Calculated properties

At the r2SCAN meta-GGA level, a Ta interstitial defect (Ta_i) in cubic BP (in the q = +1 charge state) shows a distance from Ta to B (the 3 nearest B) of 2.13 Å, a stretching force constant between Ta and B (the 3 nearest B) of 12.2 eV/Å², a distance from Ta to B (the 4th nearest B) of 2.24 Å, a stretching force constant between Ta and B (the 4th nearest B) of 13.3 eV/Å², a distance from Ta to P (the 3 nearest P) of 2.41 Å and a stretching force constant between Ta and P (the 3 nearest P) of 9.4 eV/Å².